Formula & Space group & System & Method & Remark & Result \\
\hline
3-layer stack of InSe in AbbA BccB AbbA stacking & - & stacking read from the bottom up, capitals denote anions, doped in a symmetric double-gate geometry, carrier temperature 300 K, ions clamped, steps taken as upper minus lower vacuum after extrapolating each to halfway between the outermost atomic planes & r2SCAN+rVV10 & this method missed its lab check & ΔV at n$_{h}$ = 3×10¹³ cm⁻² 0.1 mV; ΔV at n$_{h}$ = 1×10¹³ cm⁻² 0.0 mV; ΔV at n$_{h}$ = 0.3×10¹³ cm⁻² 0.0 mV; electrostatic potential difference across the undoped stack 0.0 mV; out-of-plane potential step at electron sheet concentration n$_{s}$ = 0.3×10¹³ cm⁻² 0.0 mV; out-of-plane potential step at electron sheet concentration n$_{s}$ = 1×10¹³ cm⁻² 0.0 mV \\
the second transition state in the aqueous cleavage of the Si-N bond of Si(NH2)3-NH2 (a cluster model of silicon nitride) by acetic acid & - & 3 further explicit waters, etchant at 1 mol/L, associative path; at this point: Si-N breaks & B3LYP-D4/C-PCM & - & Si(central)–N(leaving) bond length 2.738 angstrom; imaginary frequency magnitude 76 1/cm \\
polar o-HfO$_{2}$ with 18.8% of the cations replaced by In and 4.69% of the O sites left vacant as compensation & - & mechanically free, single Hf$_{26}$In$_{6}$O$_{61}$ SQS, monodomain, long axis as 1, polarization as 3, sign of P taken from the fluorite reference & PBEsol & not checked against measurements & piezoelectric stress constant e31 -0.26 C/m2; piezoelectric stress constant e32 -0.40 C/m2; piezoelectric stress constant e15 0.10 C/m2; piezoelectric stress constant e24 0.84 C/m2 \\
clean Mo(110) surface & - & C atom (in C4H10Ga; bonded to 2 H, C and Ga) of reacted GaEt3 (split into C4H10Ga (on Mo) and C2H5 (on Mo)), surface concentration Γ = 0.89 nm⁻² & PBEsol ΔSCF on r2SCAN+rVV10 geometries & not checked against measurements; other products may be lower & core-level C 1s binding-energy shift (relative to C bonded to 2 H, C and Ga in gaseous GaEt3, after adding the adsorbate-free surface's work function) -1.03 eV \\
InGaZnO$_{4}$ (IGZO) & #10 & Au hopping between interstitial positions, with its cations ordered, path: the lowest for long-range travel along one line, charge +1 & PBEsol & depends on the cell's size; a rival form or path lies close; not checked against measurements & migration volume ΔV$_{m}$ = ∂E$_{m}$/∂P -3.6 Å³; ∂E$_{m}$/∂ε$_{biax}$ in the (001) plane, tensile strain positive 139 meV/%; change in migration barrier per unit tensile strain, uniaxial stress along [100] 101 meV/% \\
atomic P on Ru(0001) & - & - & optB88-vdW//rev-vdW-DF2 & the same calculation in rev-vdW-DF2 missed its lab check & reaction energy of formation from gaseous PH$_{3}$ and gaseous H$_{2}$ -2.18 eV \\
monoclinic (P21/c) HfO2 with Y on 6.25% of the cation sites and compensating vacancies on 1.56% of the O sites, with the dopants filling adjacent cation planes in turn, normal to the polar phase's c axis & - & stress-free, Hf30Y2O63 cell & HSE06 & not checked against measurements & orientationally averaged ε$_{∞}$ 4.20 \\
gas-phase formation of CH$_{3}$Si(CH$_{3}$)$_{2}$SiH$_{3}$ and SiH$_{4}$ from SiH(CH$_{3}$)$_{3}$ and Si$_{2}$H$_{6}$ by silylation & - & - & r2SCAN-D4//ωB97X-D3(BJ) & not checked against measurements & enthalpy change of the reaction at 298 K 3.5 kJ mol⁻¹ \\
an intermediate of the gas-phase ligand exchange TaF5 + TiCl4 → TaClF4 + TiCl3F & - & singlet, with both the old and the new bonds & r2SCAN-D4//ωB97X-D3(BJ) & not checked against measurements & H − H(separated reactants) at 298 K -47.7 kJ mol⁻¹ \\
the reaction CH2CCH2* → CH2CCH* + H* on Cu(111) & - & - & harmonic transition-state theory on RPBE//rev-vdW-DF2 & - & common logarithm of the rate constant of the back reaction in s⁻¹ per site, at 300 °C and unit coverages 5.0; log10 of the reactive sticking probability at 300 °C -15.9 \\
tetragonal (P42/nmc) HfO2 with In on 6.25% of the cation sites and Nb on 6.25% of the cation sites & - & stress-free, one quasi-random Hf28In2Nb2O64 cell & PBEsol & the same calculation in r2SCAN+rVV10 missed its lab check; the tetragonal cell is distorted, and is tetragonal only on average & energy difference from the polar Pca2_1 phase, E − E(Pca2_1) 59.5 meV per formula unit \\
TiO$_{2}$ (structure type α-PbO$_{2}$) with Te-for-Ti substitution at a level of 2 Te per 8 f.u. & - & one quasi-random realization, no residual stress & PBEsol & the same calculation in r2SCAN+rVV10 missed its lab check; these methods wrongly put other TiO2 phases below rutile; the α-PbO2-type cell's phonons weren't tested & ΔE vs. rutile -43.0 meV per formula unit \\
the reaction Ir(cyclo[C(CHCH3)CHCHCHCH])* → Ir* + cyclo[C(CHCH3)CHCHCHCH]* on Si-terminated IrSi(011) (axes b < a < c) & - & - & harmonic transition-state theory on r2SCAN+rVV10//rev-vdW-DF2 & the same calculation in rev-vdW-DF2 missed its lab check on barriers; the saddle is mainly another motion than the bond's breaking & log10 of the rate constant of the forward reaction in s⁻¹ at 200 °C -7.8; log10 of the rate constant of the forward reaction in s⁻¹ at 300 °C -4.1; log10 of the rate constant of the forward reaction in s⁻¹ at 400 °C -1.6; common logarithm of the rate constant of the back reaction in s⁻¹ per site, at 300 °C and unit coverages 10.7 \\
chlorine interstitial (Cl_i) in a-In-Ga-Zn-O with In:Ga:Zn = 5:1:6 & - & site where the -1 charge state is a chloride anion, Cl coordinated to three Zn atoms at 2.33, 2.47 and 2.65 Å, E$_{F}$ at the conduction band edge, with respect to 1/2 Cl$_{2}$ & HSE06 & a learned potential made the glass; not checked against measurements; one site in one model & formation energy in charge state -1 -0.25 eV \\
aqueous cleavage of the Si-O bond of SiF2-O in the ring SiF2O(SiH2O)2 (a cluster model of strained SiO2) by water (helped by H3PO4) & - & 3 additional explicit water molecules, 1 M etchant, associative mechanism & r2SCAN-D4/SMD//B3LYP-D4 & this method missed its lab check & Δ‡G at 25 °C (greatest increase from the reactants or any preceding local minimum) 47.1 kJ mol⁻¹; base-10 logarithm of the per-bond Eyring rate in s⁻¹ at 25 °C and an etchant concentration of 1 mol L⁻¹ 4.5 \\
the gas-phase ion-pair formation e⁻ + TiI3 → TiI2⁺ + I⁻ + e⁻ & - & - & B2GP-PLYP-D3(BJ)//ωB97X-D3(BJ) & not checked against measurements & 0 K thermochemical threshold energy 7.86 eV \\
monoclinic HfO2 & P21/c & Sn migration by the vacancy mechanism, path: the lowest for long-range travel along one line, on Hf's site, paired with a vacancy of Hf, charge -4 & PBEsol & a rival form or path lies close; not checked against measurements & migration volume ΔV$_{m}$ = ∂E$_{m}$/∂P -0.3 Å³; ∂E$_{m}$/∂ε$_{biax}$ in the (001) plane, tensile strain positive -215 meV/%; change in migration barrier per unit tensile strain, uniaxial stress along [100] -112 meV/% \\
2H-tungsten diselenide & - & Rh substitutional on W & r2SCAN+rVV10 & the spin is unsure & no. of unpaired e⁻ (charge +1) 0.0; no. of unpaired e⁻ (charge -1) 0.0; no. of unpaired e⁻ (charge -2) 1; local magnetic moment on the Rh atom in charge state -2, within its PAW sphere 0.14 μB \\
hydrolytic cleavage of the silicon–nitrogen bond of the SiCN model compound Si(NH$_{2}$)$_{3}$-NHCH$_{3}$ by H$_{3}$O⁺ in aqueous acid & - & plus 3 explicit H2O, etchant conc. 1 M, proceeding associatively on a path other than the lowest found & PBE0-D3(BJ)/SMD//B3LYP-D4 & this method missed its lab check; ωB97M-V's Si-N barriers are far below those from measured etch rates & Δ‡G at 25 °C (greatest increase from the reactants or any preceding local minimum) 35.3 kJ mol⁻¹ \\
the gas-phase reaction W(vinyl)Cl5 → WCl5 + vinyl & - & - & ωB97M-V//PBE0-D3(BJ) & not checked against measurements; spin-orbit coupling is treated only roughly & bond dissociation enthalpy, ΔH_298 116.1 kJ mol⁻¹; Gibbs free energy of reaction at 298 K and 1 bar 65 kJ mol⁻¹; Gibbs free energy of reaction at 500 K and 1 bar 30 kJ mol⁻¹; Gibbs free energy of reaction at 700 K and 1 bar -5 kJ mol⁻¹ \\
anatase TiO2 with 2 Al for Ti and 1 O vacancy in 16 formula units & - & lowest arrangement found, stress-free, space group P2/m, the ideal anatase cell's axes a ≤ b & r2SCAN+rVV10 & this method missed its lab check; its symmetry isn't settled & frequency of the soft mode polarized along a 271 1/cm; frequency of the soft mode polarized along b 247 1/cm; polar soft-mode frequency ω$_{SM}$ along c 6 1/cm; ratio of the soft-mode dielectric strength to the ionic permittivity along a 0.37; Δε$_{soft}$/ε$_{ion}$ along b 0.39; soft-mode fraction of the ionic dielectric constant along c 0.14 \\
amorphous In-Ga oxide (In:Ga = 1:1) & - & Ga atom (bonded to 4 O; 2.29 Å from the defect) at an O vacancy (charge +2; the missing O was bonded to 1 In and 2 Ga; nearest metals In at 2.1 Å, Ga at 2.2 Å, Ga at 2.3 Å, Ga at 2.7 Å and Ga at 3.2 Å) & LAK on r2SCAN geometries & such values missed their lab check; a learned potential made the glass; includes a lasting rearrangement of the glass & ⁷¹Ga C_Q 13.8 MHz \\
amorphous In-Zn-O with In:Zn = 1:1 & - & O atom (bonded to 2 In and 2 Zn; 3.76 Å from the defect) at an O vacancy (charge 0; the missing O was bonded to 1 In and 3 Zn; nearest metals In at 1.5 Å, Zn at 1.7 Å, Zn at 2.4 Å, Zn at 2.4 Å and In at 3.4 Å) & HSE06 on r2SCAN geometries & such values missed their lab check; a learned potential made the glass & ¹⁷O QCC (C_Q) 3.55 MHz \\
NiAl & Pm-3m & free-standing 4.05 nm thick (110) film, 20 atomic layers, 300 K, current along [001] & RPBE on rescaled r2SCAN geometries & not checked against measurements & G$_{ball}$/W 47.9 G₀/nm; specific ballistic conductance G$_{b}$/A 0.901 ×10¹⁵ S/m²; ratio of ballistic conductance per cross-sectional area to that of the bulk 0.933; conductivity ratio σ/σ$_{bulk}$ assuming equal, constant relaxation times 0.822 \\
N–Xe pair (neutral atoms, isolated) & - & most stable electronic state found, E = 0 for the dissociated atoms & scalar-relativistic CCSD(T) & not checked against measurements & interaction energy at a separation of 3 Å 0.121 eV; interaction energy at a separation of 3.25 Å 0.044 eV \\
Y on Se's site in free-standing monolayer 2H-MoSe2 & - & - & HSE06 & - & stable defect charge q (E$_{F}$ = midgap) 0.00 e; highest thermodynamically stable charge state 1 e; q$_{min}$ (stable charge states) -1 e \\
HF adsorbed on α-quartz SiO2(10-10) with 7.6 vicinal silanols per nm² & - & molecular adsorption, coverage 0.76 nm⁻² & ωB97M-V//r2SCAN+rVV10 & the same calculation in r2SCAN+rVV10 missed its lab check & E$_{ads}$ (negative for stable adsorption) -0.55 eV \\
tetragonal P42/nmc ZrO$_{2}$ with Sr substituting 6.25% of the cation sites and charge-compensating vacancies on 3.12% of the O sites & - & lattice-matched to the polar phase's (111) plane under -2% biaxial strain, own minimum-energy orientation, cation disorder from a single Zr$_{30}$Sr$_{2}$O$_{62}$ SQS & r2SCAN+rVV10 & the tetragonal cell is distorted, and is tetragonal only on average & average Born effective charge of Sr 2.56 e; average Born effective charge of Zr 5.38 e; average Born effective charge of O -2.69 e \\
breakup of the free negative ion PtOF⁻ into PtF and O⁻ fragments & - & - & ωB97M-V//ωB97X-D3(BJ) & not checked against measurements & ΔE$_{diss}$(0 K) 6.10 eV \\
amorphous indium gallium zinc oxide with an atomic ratio of In:Ga:Zn = 4:2:3 & - & In atom (bonded to 5 O; 3.36 Å from the defect) at an O vacancy (charge +2; the missing O was bonded to 2 In and 2 Zn; nearest metals In at 2.2 Å, Zn at 2.3 Å, Zn at 2.4 Å, In at 2.5 Å and In at 3.4 Å) & r2SCAN & not checked against measurements; a learned potential made the glass; without the cell's charged background, about 0.2 eV higher per unit of positive charge; with the core hole its sign may differ & initial-state chemical shift of the In 1s binding energy from its mean in the defect-free film 0.14 eV; initial-state ΔBE(In 1s) vs. the same atom without the defect -0.06 eV \\
the gas-phase reaction BMe2(NH2) → BMe2 + NH2 & - & - & PBE0-D3(BJ) & - & initial-state B-N bond length for the ligand that is lost 1.399 angstrom; summed Wiberg-Mayer bond order to the departing ligand 1.38; relaxed force constant of the cleaved bond, before cleavage 637 N/m; Bader charge of the leaving ligand in the reactant -0.73 e; bond snapping energy (electronic, unrelaxed fragments) 593 kJ mol⁻¹ \\
SiH$_{4}$ on fluorinated β-Ga$_{2}$O$_{3}$(010) (2.9 terminal F and 8.7 bridging F per nm²) & - & molecular adsorption, coverage 0.73 nm⁻² & rev-vdW-DF2//r2SCAN+rVV10 & not checked against measurements; the surface is metastable, as it has a lower form & E$_{ads}$ (negative for stable adsorption) -0.53 eV \\